Compound & Space group & Theory & Mean hole effective mass mh* [m₀] \\
\hline
Rb2SnO3 & Cmc2_1, no. 36 & r2SCAN, averaged at 300 K & 4.40 \\